r²SCAN+rVV10 shifted to the HSE06 gap gives C8H24Cl4N2Pd [P4_2/mnm, No. 136] a refractive index in the long-wavelength limit of 1.62, an optical permittivity ε_opt of 2.63, an index of refraction n for 589 nm light of 1.65, a birefringence in the long-wavelength limit of 0.055, a birefringence Δn at 589 nm of 0.065 and a Vd of 33.